Computed values

Formula & Symmetry & Case & Method & Remark & Result \\
\hline
Zr3TiO6Se2 & Pm & at 3 GPa & DFT-PBE & - & volume 14.9 Å³ per atom \\
ScAl$_{3}$O$_{6}$ & R$\bar{3}$ & - & DFT (LDA) & doubtful: it includes the strain energy of another functional's geometry & energy relative to the R3 order 13.76 meV/atom \\
rutile SnO$_{2}$ & - & (110)-plane biaxial strain: -2.4% & rigid-ion Morse (force field) & - & lowest optical phonon at the zone centre (negative if imaginary) 149.0 cm⁻¹ \\
In5GaN6 & Pmm2 & - & DFT-r2SCAN & - & lowest optical phonon at the zone centre (negative if imaginary) 66.29 cm⁻¹ \\
InGe & I$\bar{4}$m2 & - & DFT-r2SCAN & - & volume 22.6 Å³ per atom \\
ScGaAl$_{2}$N$_{4}$ & P4/mmm & - & DFT-r2SCAN & - & energy of formation -1.21 eV per atom \\
Cd$_{4}$Se$_{2}$STe & Pmm2 & uniaxial strain ε = +3% along [100] & DFT-PBE & doubtful & hole mass (harmonic mean over directions) 0.169 m_e \\
Si$_{2}$GeO$_{6}$ & C222 & (001)-plane biaxial strain: +1% & PET-OMAD-S+D3(BJ) (machine-learned potential) & - & volume 14.6 Å³ per atom \\